Compound & Space group & Case & Functional & Result \\
\hline
NbW$_4$Mo & #12 & [010] axis strained uniaxially by +1.5% & WC & mean atomic volume 16.1 Å3/atom \\
Sc$_2$NiAg & #123 & - & rSCAN & E$_{form}$ -0.38 eV atom⁻¹ \\